| Crystal | Functional | Remark | Zr 3d5/2 binding energy (interior line, about 5 Å deep, referenced to the vacuum level, calibrated to one measured line) [eV] |
|---|---|---|---|
| hydroxylated m-ZrO₂(-111) with 2.3 terminal OH, 2.3 bridging OH and 2.3 H₂O per nm² | HSE06 ΔSCF on r2SCAN+rVV10 geometries | its lab check passed, but had no case like this; its calibration, in a metal, may not carry over | 186.24 |